Simulation summary

Formula	Case	Theory	Remark	E_a relative to separately adsorbed reactants [eV]
reaction H2O* + O* → 2 OH* on Sc/Si-terminated ScSi(010) (axes c < a < b)	-	r²SCAN+rVV10//rev-vdW-DF2	the same calculation in rev-vdW-DF2 missed its lab check; the program warned about an electronic state; a lower minimum lies just before the saddle; the top lies below the separated reactants or products	-0.24
Langmuir–Hinshelwood step cyclo[CCHCH(O)CHCHCH](a) + O(a) → cyclo[CCCH(O)CHCHCH](a) + OH(a) over Rh(211)	-	r²SCAN+rVV10//rev-vdW-DF2	the same calculation in rev-vdW-DF2 missed its lab check; the slab's lower magnetic state isn't used	1.35
reaction MoH2Cp2* + O* → MoH2(Cp)* + cyclo[CH(O)CHCHCHCH]* on Mo(110)	-	RPBE//rev-vdW-DF2	a lower minimum lies just before the saddle	1.04
reaction Ir(EtCp)(chd)* + O* → Ir(cyclo[CH2CHCHCHCHCH])(EtCp)* + OH* on Ir(111)	chd: 1,3-cyclohexadiene	r²SCAN+rVV10//rev-vdW-DF2	the same calculation in rev-vdW-DF2 missed its lab check	1.52
the reaction Co(Me-amd)2* + H* → Co(Me-amd)* + HMe-amd* on Co/Si-terminated CoSi(100)	HMe-amd: N,N'-dimethylacetamidine, Me-amd: N,N'-dimethylacetamidinate	optB88-vdW//rev-vdW-DF2	the same calculation in rev-vdW-DF2 missed its lab check; the barrier may be too low, as DFT didn't follow the whole path; the barrier may be far too high, as the path may not begin at the reactant's lowest pose	1.32
the reaction CH3C(CH2)C(CH2)CH2* + O* → CH3C(CH)C(CH2)CH2* + OH* on Ru(10-15)	-	r²SCAN+rVV10//rev-vdW-DF2	the same calculation in rev-vdW-DF2 missed its lab check	1.91
Ti(CH₃)₂Cl₂* + H* → Ti(CH₃)Cl₂* + CH₄* on Al-terminated Al₃Ti(110)	-	RPBE//rev-vdW-DF2	-	0.76
reaction CuCl* + Al* → AlCl* + Cu* on Cu(111)	-	optB88-vdW//rev-vdW-DF2	the same calculation in rev-vdW-DF2 missed its lab check; the saddle is only one stage's, and another may be higher; a lower minimum lies just before the saddle; DFT didn't follow the whole path; the top lies below the separated reactants or products	-0.20